## clean (110)-oriented InP surface, surface In atom (bonded to 3 P, and to In of the adsorbate; level with the adsorbate-free surface's top heavy atom) beside reacted InMe3 (split into C2H6In (on In and P) and CH3 (on P)), coverage 0.68 × 10¹⁴ cm⁻²
r2SCAN+rVV10 results
remark: other products may be lower
length of the shortest indium–phosphorus bond: 2.60 angstrom
maximum In–P bond length: 2.69 angstrom
d(In_surf–In_ads): 2.87 angstrom